Calculated properties

formula  symmetry  theory  result
SrAgGe3  I4mm  HSE06  lowest zone-center optical phonon frequency (negative if imaginary) 70.00 cm⁻¹
ordered GaP0.8Sb0.2  I-4  PET-OMat-S (machine-learned potential)  lowest zone-center optical phonon frequency (negative if imaginary) 90.96 cm⁻¹; Tr(κ_L)/3 at room temperature 29.30 W m⁻¹ K⁻¹; κ_lat ⊥ c at room temperature 29.69 W m⁻¹ K⁻¹; c-axis phonon thermal conductivity κ_ph at room temperature 28.52 W m⁻¹ K⁻¹; mean phonon thermal conductivity κ_ph at room temperature, excluding phonon-isotope scattering 30.61 W m⁻¹ K⁻¹